First-principles data

With r2SCAN+rVV10, we obtain for the reaction N2H4 → NHNH2* + H* (dissociative adsorption) on bare Re(0001) (1.05 nm² cell) (remark: this method missed its lab check on barriers) an activation energy with respect to the adsorbed reactant of 0.85 eV, a ΔE‡ measured from the infinitely separated reactants of -0.89 eV and a reverse barrier height Eb,rev of 2.05 eV.
With HISS, we obtain for the B_Si–H complex near the interface between SiO2 and the polar faces of 4H-SiC (at a depth of 3.7 Å in 4H-SiC, measured from interface 1 between its Si face (0001) and SiO2) (remark: one site in one model; not checked against measurements) an energy gain on capture of a free H atom (positive if bound) without change of the charge state 0 of 3.97 eV, an energy gain on capture of a free H atom (positive if bound) without change of the charge state -1 of 0.70 eV, an Eb(H) (free-atom reference, EF = EV of 4H-SiC, positive if bound) of 3.97 eV, a binding energy relative to an isolated H atom with the Fermi level at midgap of 4H-SiC (positive = bound) of 2.96 eV and a binding energy relative to an isolated H atom with the Fermi level at the conduction band minimum of 4H-SiC (positive = bound) of 1.12 eV.
With DFT-LDA, we obtain for Hf0.5Zr0.5O2 (Pca2₁) doped with Sn at 6.25% of the cation sublattice (biaxially strained (+2%) (111) film, single Hf15Zr15Sn2O64 SQS, coherent polarization reversal by exchange of the polar and nonpolar spacer layers) (remark: not checked against measurements) a ΔE between final and initial polarization states, E_final − E_initial, with dopants kept on their original sites of 0.5 meV per formula unit and a half the switched polarization along c of 49.2 μC cm⁻².
Calculations on the reaction Se-Se + H2S → Se-SH + H-Se of one molecule with one Se-Se bond in amorphous-phase GeSe2 (at one 2.34 Å bond picked for a low transition state and for a low product, with the attacked Se bonded to 1 Se and 1 Ge, and the leaving Se to 1 Se and 1 Ge at an angle of 101° to the bond) with r2SCAN+rVV10 (remark: a learned potential made the glass; a higher saddle may lie on the way) yield a calculated Eg(Γ) at the transition state of 1.33 eV.
With r2SCAN+rVV10//rev-vdW-DF2, we obtain for the reaction 1/2 [Cu(Me-amd)]2(g) + 1/2 chd(g) → Cu(s) + HMe-amd(g) + 1/2 C6H6(g) (HMe-amd: N,N'-dimethylacetamidine, Me-amd: N,N'-dimethylacetamidinate, chd: 1,3-cyclohexadiene) (remark: this method missed its lab check, putting depositions too far uphill) an electronic energy change of the reaction, ΔE of -0.94 eV, a Gibbs free energy of reaction at 200 °C and 1 bar partial pressure of each gas of -1.37 eV, a Gibbs free energy of reaction at 300 °C and 1 bar partial pressure of each gas of -1.46 eV and a Gibbs free energy of reaction at 400 °C and 1 bar partial pressure of each gas of -1.55 eV.
With DD-r2SCAN, we obtain for F replacing O paired with Sn replacing Si in low quartz (SiO2) (overall spin moment 0 μB when the defect charge is +1, 1 μB when it is 0, metastable arrangement when it is +1) (remark: it has rearranged away from the named sites; such values missed their lab check) a vertical luminescence energy for conduction-band electron capture, initial defect charge +1 of 2.72 eV, a vertical absorption energy for exciting an electron from the defect at charge 0 to the conduction band of 7.28 eV, a vertical optical emission energy, defect to valence band, charge 0 before capture of 3.30 eV and a vertical optical ionization energy, hole to the valence band, initial charge state +1 of 7.86 eV.
With PBEsol on rescaled r2SCAN geometries, we obtain for a free-standing 0.49 nm thick (100) film of PtAl2 in Fm-3m (3 atomic layers, both faces Al-terminated) a N(EF) of 0.323 states/(eV atom).
Calculations on Li_i in amorphous Ta50C25N25 (optimized from starting points in the largest free-volume pockets, avg. over sites) with PBEsol on r2SCAN geometries (remark: not checked against measurements; a learned potential made the glass; the glass settled further at some sites) yield an incorporation energy with respect to bulk Li of -0.69 eV.
With r2SCAN on HSE06 geometries, we obtain for Sc replacing Hf paired with Li in an interstitial position in m-HfO2 (q = +1, S = 1/2, approximately C1 symmetry) a total hafnium spin population of -0.04 electrons, a total lithium spin population of 0.00 electrons, a total oxygen spin population of 1.05 electrons and a total scandium spin population of -0.01 electrons.
With ωB97M-V/C-PCM//B3LYP-D4, we obtain for the aqueous cleavage of the Si-N bond of SiF3-NHSiH3 (a cluster model of silicon nitride) by acid hydrolysis with H3O⁺ (no further explicit waters, etchant at 1 mol/L, associative path) (remark: this method missed its lab check; with so few waters the separated reactants lie too high, so the etchant seems too reactive) a reactant-complex free energy at 25 °C, referenced to the free reactants of -1.4 kJ mol⁻¹, a Gibbs free energy of the first transition state (Si-O bond formation) relative to the separated reactants at 25 °C of 1.0 kJ mol⁻¹, a ΔGIM relative to the sum of the isolated reactants (adduct intermediate, T = 25 °C) of -31.4 kJ mol⁻¹, a ΔG‡ of the second TS (Si–N scission with H transfer, 25 °C) measured from the separated reactants of 63.3 kJ mol⁻¹ and a Gibbs free energy change from the separated reactants to the product complex at 25 °C of -103.0 kJ mol⁻¹.
Calculations on a C atom (bonded to 3 H and C) of intact adsorbed Pt(MeCp)Me3 on pristine RuAl(110) (surface coverage 1.00 nm⁻²) with PBEsol ΔSCF on r2SCAN+rVV10 geometries (remark: not checked against measurements; partly dissociated, with a bond stretched by over 18%; at best metastable, as a reacted form is lower) yield a core-level C 1s binding-energy shift (relative to C bonded to 3 H and C in gaseous Pt(MeCp)Me3, after adding the adsorbate-free surface's work function) of -1.55 eV.
With r2SCAN meta-GGA, we obtain for an In atom (bonded to 5 O at 2.09 to 2.28 Å) in amorphous InZnO_x (In/Zn = 5/1) (sample 3, generated by quenching, no defect introduced) (remark: such values missed their lab check, which had only other elements; a learned potential made the glass) a ¹¹⁵In NMR quadrupolar coupling parameter C_Q of 327 MHz and an asymmetry ηQ of the quadrupole coupling tensor of 0.49.
Calculations on F in an interstitial position in tetragonal O4 Sn1 Zn2 in P4_122 (using elemental reference phases for the atomic chemical potentials) with HSE06 hybrid DFT (remark: a lower state may be missing; not checked against measurements) yield a ΔEf(q = -1) with the Fermi energy at the VBM of 2.26 eV.
Calculations on the band of the skeletal bend at W bonded to five F and three Ru (mixed with the Ru-F stretch of F bonded to Ru and W; the higher in wavenumber of 2 such; one mode per cell) at the reacting site before the step WF5* → WF4* + F* (earlier: WF6 dissociates at its bond to F) on bare Ru(0001) (1.0 nm² cell) with r2SCAN+rVV10 (remark: such values missed their lab check in r2SCAN+rVV10) yield a harmonic vibrational frequency of 359 1/cm.
With r2SCAN-D4//ωB97X-D3(BJ), we obtain for the gas-phase ligand-exchange reaction NbF5 + BBr3 → NbBrF4 + BBr2F (remark: not checked against measurements) an enthalpy change of the reaction at 298 K of -40.5 kJ mol⁻¹.
With r2SCAN meta-GGA, we obtain for an O atom (bonded to 2 In and 1 Ga; 3.99 Å from the defect) at interstitial H (charge -1; as H on metal; nearest metals In at 1.9 Å, Ga at 1.9 Å, Zn at 2.0 Å, Ga at 3.1 Å and Ga at 3.3 Å) in amorphous indium gallium zinc oxide with an atomic ratio of In:Ga:Zn = 1:3:2 (remark: such values missed their lab check; a learned potential made the glass; usually not the lowest form at this charge) a ¹⁷O QCC (C_Q) of 5.84 MHz and an asymmetry ηQ of the quadrupole coupling tensor of 0.17.